Computed values

* the gas-phase reaction AsH2(NMe2) → AsH3 + MeN=CH2: CCSD(T)//PBE0-D3(BJ) (remark: not checked against measurements) activation enthalpy at 298 K (one step) 335.8 kJ/mol
* gas-phase reaction Mg(tBu)2 → MgH(tBu) + Me2C=CH2: CCSD(T)//PBE0-D3(BJ) (remark: not checked against measurements) activation enthalpy at 298 K (one step) 139.3 kJ/mol
* gas-phase reaction WH6 + NH3 → WH5(NH2) + H2: ωB97M-V//PBE0-D3(BJ) (remark: not checked against measurements; the reactants first form a complex; the barrier from the reactants' complex may be much higher) activation enthalpy at 298 K (one step, from separated reactants) -4.4 kJ/mol, Gibbs energy of activation at 298 K and 1 bar (one step, from separated reactants) 37 kJ/mol, Gibbs energy of activation at 500 K and 1 bar (one step, from separated reactants) 65 kJ/mol, Gibbs energy of activation at 700 K and 1 bar (one step, from separated reactants) 92 kJ/mol
* gas-phase reaction SnF4 + H2S → SnF3(SH) + HF: r2SCAN-D4//PBE0-D3(BJ) (remark: not checked against measurements; the barrier from the reactants' complex may be much higher) activation enthalpy at 298 K (one step, from separated reactants) -11.2 kJ/mol
* reaction of RuOF4 with N2H4 to form RuO(NH2NH)F3 and HF in the gas phase: PW6B95-D3(BJ)//ωB97X-D3(BJ) (remark: the same calculation in ωB97M-V missed its lab check on activation energies) activation enthalpy at 298 K (from separated reactants, singlet path) -70.8 kJ/mol
* gas-phase reaction Ge(hmds)2 + H2O → Ge(hmds)(OH) + SiMe3(NHSiMe3), hmds: bis(trimethylsilyl)amido: r2SCAN-D4//PBE0-D3(BJ) (remark: not checked against measurements; the barrier from the reactants' complex may be much higher) activation enthalpy at 298 K (one step, from separated reactants) -2.9 kJ/mol
* gas-phase reaction Mn(MeCp)(CO)3 + H2O → Mn(OH)(CO)3 + MeCpH: PBE0-D3(BJ) (remark: not checked against measurements; the saddle lies below the separated products; the barrier from the reactants' complex may be much higher) activation enthalpy at 298 K (one step, from separated reactants) 186.4 kJ/mol, activation entropy at 298 K and 1 bar (one step, from separated reactants) -139 J/(mol K)
* exchange reaction SiHCl3(g) + Si2H6(g) → SiH2Cl2(g) + SiH3SiH2Cl(g): CCSD(T)//ωB97X-D3(BJ) (remark: not checked against measurements) activation enthalpy at 298 K (from separated reactants, singlet path) 189.5 kJ/mol
* reaction of WF6 with N2H4 to form W(NH2NH)F5 and HF in the gas phase: CCSD(T)//ωB97X-D3(BJ) (remark: the same calculation in ωB97M-V missed its lab check on activation energies; its basis overbinds saddles with such heavy atoms, so the barrier is probably too low) activation enthalpy at 298 K (from separated reactants, singlet path) 65.7 kJ/mol
* gas-phase reaction ZnCl(NMe2) → ZnHCl + MeN=CH2: r2SCAN-D4//PBE0-D3(BJ) (remark: not checked against measurements) activation enthalpy at 298 K (one step) 168.0 kJ/mol
* reaction of TiBr4 with HI to form TiBr3I and HBr in the gas phase: PW6B95-D3(BJ)//ωB97X-D3(BJ) (remark: the same calculation in ωB97M-V missed its lab check on activation energies) activation enthalpy at 298 K (from separated reactants, singlet path) 54.6 kJ/mol
* gas-phase reaction MoEt4 → MoHEt3 + C2H4: CCSD(T)//PBE0-D3(BJ) (remark: not checked against measurements) activation enthalpy at 298 K (one step) 124.3 kJ/mol
* gas-phase abstraction from In(CH3)3 by OH to form In(CH2)(CH3)2 and H2O: ωB97M-V//ωB97X-D3(BJ) (remark: this method missed its lab check on activation energies) activation enthalpy at 298 K (from separated reactants, doublet path) -53.5 kJ/mol
* gas-phase reaction BCl2(NEtMe) → BCl2(NHMe) + C2H4: ωB97M-V//PBE0-D3(BJ) (remark: not checked against measurements) activation enthalpy at 298 K (one step) 343.8 kJ/mol, Gibbs energy of activation at 298 K and 1 bar (one step) 340 kJ/mol, Gibbs energy of activation at 500 K and 1 bar (one step) 338 kJ/mol, Gibbs energy of activation at 700 K and 1 bar (one step) 335 kJ/mol
* gas-phase reaction InMe2(nPr) → InHMe2 + propene: r2SCAN-D4//PBE0-D3(BJ) (remark: not checked against measurements) activation enthalpy at 298 K (one step) 123.7 kJ/mol
* gas-phase reaction Te(OMe)2 + NH3 → Te(NH2)(OMe) + MeOH: ωB97M(2)//PBE0-D3(BJ) (remark: not checked against measurements; the barrier from the reactants' complex may be much higher) activation enthalpy at 298 K (one step, from separated reactants) 75.8 kJ/mol